Computed values

gaseous NiCl2(tmeda), name: dichloro(tetramethylethylenediamine)nickel; ωB97M-V without VV10//ωB97X-D3(BJ) (remark: not checked against measurements); isotropic static electronic polarizability 21.3 Å3